First-principles data

Crystal	Case	Theory	Remark	Increase in s-electron count within the atomic sphere relative to the same atom without the defect
amorphous multicomponent oxide with In, Ga and Zn cations in a mole ratio of 2:1:1	Zn atom (with a share of the trapped electrons; neighbours O at 1.92 and 1.95 Å; nearest metal Ga at 2.45 Å; 1.55 Å from the defect) at an O vacancy (charge 0; the missing O was bonded to 1 In, 1 Ga and 1 Zn; nearest metals Zn at 1.5 Å, Ga at 1.7 Å, In at 2.1 Å, Ga at 2.9 Å and Zn at 3.5 Å)	DFT (r2SCAN)	a learned potential made the glass	0.10
Ga2O3 in the amorphous state	Ga atom (with a share of the trapped electrons; neighbours O at 1.93, 1.93 and 1.94 Å; nearest metal Ga at 2.46 Å; 1.14 Å from the defect) at an O vacancy (charge 0; the missing O was bonded to 3 Ga; nearest metals Ga at 1.1 Å, Ga at 1.7 Å, Ga at 2.6 Å, Ga at 3.1 Å and Ga at 3.5 Å)	DFT (r2SCAN)	a learned potential made the glass	0.13
InGaZnO4 in the amorphous state	Zn atom (with a share of the trapped electrons; neighbours O at 2.02, 2.05 and 2.08 Å; nearest metal Ga at 2.50 Å; 1.48 Å from the defect) at an O vacancy (charge 0; the missing O was bonded to 1 Ga and 2 Zn; nearest metals Ga at 1.5 Å, Zn at 1.5 Å, Zn at 2.2 Å, Ga at 3.2 Å and Ga at 3.6 Å)	DFT (r2SCAN)	a learned potential made the glass	0.08
amorphous ternary oxide containing indium and zinc in a mole ratio of 1 to 3	In atom (with a share of the trapped electrons; neighbours O at 2.11, 2.14 and 2.15 Å; nearest metal Zn at 2.59 Å; 2.41 Å from the defect) at interstitial H (charge -1; as a hydroxyl; nearest metals In at 2.4 Å, Zn at 2.5 Å, Zn at 2.6 Å, Zn at 2.8 Å and Zn at 2.9 Å)	DFT (r2SCAN)	a learned potential made the glass; it may ionize in a larger cell; metals trap two of the electrons, and in HSE06 such forms are almost never as stable as charge +1; includes a lasting rearrangement of the glass	0.20
amorphous ternary oxide containing indium and zinc in a mole ratio of 1 to 1	In atom (with a share of the trapped electrons; neighbours O at 2.07, 2.22, 2.23 and 2.27 Å; nearest metal Zn at 2.80 Å; 3.29 Å from the defect) at interstitial H (charge -1; as a hydroxyl; nearest metals In at 2.6 Å, In at 2.7 Å, In at 2.7 Å, Zn at 2.9 Å and Zn at 3.1 Å)	DFT (r2SCAN)	a learned potential made the glass; metals trap two of the electrons, and in HSE06 such forms are almost never as stable as charge +1; includes a lasting rearrangement of the glass	0.07
amorphous multicomponent oxide with In, Ga and Zn cations in a mole ratio of 1:2:1	In atom (with a share of the trapped electrons; neighbours O at 2.14, 2.15, 2.21 and 2.41 Å; nearest metal Ga at 2.67 Å; 1.85 Å from the defect) at an O vacancy holding one H (charge -1; as H on metal; the missing O was bonded to 2 In and 1 Ga; nearest metals Ga at 1.6 Å, In at 1.9 Å, In at 2.3 Å, In at 3.2 Å and Zn at 3.3 Å)	DFT (r2SCAN)	a learned potential made the glass; metals trap two of the electrons, and in HSE06 such forms are almost never as stable as charge +1	0.13
amorphous multicomponent oxide with In, Ga and Zn cations in a mole ratio of 4:1:1	In atom (with a share of the trapped electrons; neighbours O at 2.18, 2.21, 2.27 and 2.55 Å; nearest metal In at 2.73 Å; 3.71 Å from the defect) at an O vacancy holding one H (charge -1; as H on metal; the missing O was bonded to 3 In and 1 Zn; nearest metals Zn at 1.6 Å, In at 2.1 Å, In at 2.2 Å, In at 3.6 Å and In at 3.7 Å)	DFT (r2SCAN)	a learned potential made the glass; it may ionize in a larger cell; metals trap two of the electrons, and in HSE06 such forms are almost never as stable as charge +1; includes a lasting rearrangement of the glass	0.24
amorphous multicomponent oxide with In, Ga and Zn cations in a mole ratio of 2:1:2	In atom (with a share of the trapped electrons; neighbours O at 2.16, 2.17, 2.20 and 2.25 Å; H at 2.32 Å; nearest metal In at 2.88 Å; 2.04 Å from the defect) at an O vacancy holding one H (charge -1; as H on metal; the missing O was bonded to 2 In, 1 Ga and 1 Zn; nearest metals Zn at 1.9 Å, In at 2.0 Å, In at 2.5 Å, Ga at 2.6 Å and Zn at 3.2 Å)	DFT (r2SCAN)	a learned potential made the glass; metals trap two of the electrons, and in HSE06 such forms are almost never as stable as charge +1	0.10
amorphous multicomponent oxide with In, Ga and Zn cations in a mole ratio of 1:1:4	Zn atom (with a share of the trapped electrons; neighbours O at 2.04, 2.11, 2.29 and 2.44 Å; nearest metal Ga at 2.44 Å; 5.19 Å from the defect) at an O vacancy holding one H (charge -1; as H on metal; the missing O was bonded to 2 Ga and 1 Zn; nearest metals Ga at 1.8 Å, Zn at 1.9 Å, Ga at 2.7 Å, Ga at 3.1 Å and Ga at 3.4 Å)	DFT (r2SCAN)	a learned potential made the glass; it may ionize in a larger cell; metals trap two of the electrons, and in HSE06 such forms are almost never as stable as charge +1	0.12
amorphous multicomponent oxide with In, Ga and Zn cations in a mole ratio of 5:1:6	In atom (with a share of the trapped electrons; neighbours O at 2.07, 2.20 and 2.41 Å; H at 2.19 Å; nearest metal Zn at 2.61 Å; 2.18 Å from the defect) at an O vacancy holding one H (charge -1; as H on metal; the missing O was bonded to 1 In, 1 Ga and 1 Zn; nearest metals Ga at 1.6 Å, In at 2.2 Å, Zn at 2.9 Å, In at 3.3 Å and In at 3.5 Å)	DFT (r2SCAN)	a learned potential made the glass; it may ionize in a larger cell; metals trap two of the electrons, and in HSE06 such forms are almost never as stable as charge +1	0.17
amorphous multicomponent oxide with In, Ga and Zn cations in a mole ratio of 3:1:2	In atom (with a share of the trapped electrons; neighbours O at 2.15, 2.15, 2.20 and 2.54 Å; nearest metal Ga at 2.84 Å; 1.81 Å from the defect) at an O vacancy (charge 0; the missing O was bonded to 2 In and 1 Ga; nearest metals Ga at 1.5 Å, In at 1.8 Å, In at 2.5 Å, Ga at 3.4 Å and Zn at 3.5 Å)	DFT (r2SCAN)	a learned potential made the glass	0.10
amorphous In-Ga oxide (In:Ga = 3:1)	In atom (with a share of the trapped electrons; neighbours O at 2.14, 2.17, 2.19 and 2.22 Å; nearest metal In at 2.71 Å; 3.7 Å from the defect) at an O vacancy holding one H (charge -1; as H on metal; the missing O was bonded to 2 In and 2 Ga; nearest metals Ga at 2.0 Å, In at 2.2 Å, In at 2.4 Å, Ga at 2.5 Å and Ga at 3.3 Å)	DFT (r2SCAN)	a learned potential made the glass; it may ionize in a larger cell; metals trap two of the electrons, and in HSE06 such forms are almost never as stable as charge +1; includes a lasting rearrangement of the glass	0.10